First-principles data

When YAgP2S6 (P-31c) is calculated with r2SCAN+rVV10, the effective mass of electrons is 1.40 mₑ.